amorphous HfO2 with 6.7 OH per nm², H2O adsorbed on a full inhibitor layer of aniline (bound by aniline + OH* → C6H6N* + H2O; 4.2 per nm²), 1.19 nm² cell by transition-state theory on rev-vdW-DF2//r2SCAN+rVV10 (remark: r2SCAN+rVV10 missed its lab check on layers' densities and losses; one patch of a glass that a learned potential made) => molecular desorption activation energy from the local Arrhenius slope at 250 °C 0.77 eV, lg(k_des/s⁻¹), molecular desorption, T = 150 °C 7.0, lg(k_des/s⁻¹), molecular desorption, T = 250 °C 8.8, lg(k_des/s⁻¹), molecular desorption, T = 350 °C 10.0, lg(k_des/s⁻¹), molecular desorption, T = 450 °C 10.8
dehydrated a-SiO2 (1.4 free OH nm⁻², strained and exposed Si), HfCl4 adsorbed on a full inhibitor layer of (dimethylamino)trimethylsilane (bound by SiMe3(NMe2) → SiC3H9* + C2H6N*; 0.7 per nm²), lateral cell area: 1.45 nm² by transition-state theory on rev-vdW-DF2//r2SCAN+rVV10 (remark: not checked against measurements; one patch of a glass that a learned potential made; the slab has a lower form; with estimated vibrations) => molecular desorption activation energy from the local Arrhenius slope at 250 °C 0.72 eV, lg(k_des/s⁻¹), molecular desorption, T = 150 °C 9.5, lg(k_des/s⁻¹), molecular desorption, T = 250 °C 11.2, lg(k_des/s⁻¹), molecular desorption, T = 350 °C 12.3
TiN(111), with a full layer of O in the places of the next N, and H on one O in three, carrying the product of O-H* + Mo(MeCp)(CO)2(NO) → O-Mo(CO)2(NO)* + MeCpH, H2 adsorbed, lateral cell area: 0.93 nm² by transition-state theory on r2SCAN+rVV10 (remark: not checked against measurements) => molecular desorption activation energy from the local Arrhenius slope at 250 °C 0.01 eV, log10 of the desorption prefactor of the molecularly adsorbed species in s⁻¹ at 250 °C 12.9, lg(k_des/s⁻¹), molecular desorption, T = 150 °C 12.7, lg(k_des/s⁻¹), molecular desorption, T = 250 °C 12.8, lg(k_des/s⁻¹), molecular desorption, T = 350 °C 12.8, lg(k_des/s⁻¹), molecular desorption, T = 450 °C 12.8
bare Cu(111), tetraisopropoxohafnium adsorbed on a full inhibitor layer of acetic acid (bound by AcOH → C2H3O2* + ½ H2; 6.7 per nm²), 1.48 nm² cell by transition-state theory on optB88-vdW//r2SCAN+rVV10 (remark: not checked against measurements; with estimated vibrations) => molecular desorption activation energy from the local Arrhenius slope at 250 °C 0.96 eV, lg(k_des/s⁻¹), molecular desorption, T = 150 °C 8.4, lg(k_des/s⁻¹), molecular desorption, T = 250 °C 10.6, lg(k_des/s⁻¹), molecular desorption, T = 350 °C 12.1